Computed values

Formula & Space group & Theory & Remark & Alloy formation energy referenced to the Fd-3m phases of tin and carbon [meV atom⁻¹] \\
\hline
CSn7 & No. 215 & HSE06 hybrid DFT & doubtful: it includes the strain energy of another functional's geometry & 448.4 \\
zinc-blende CSn & - & RPA@r²SCAN & - & 622.1 \\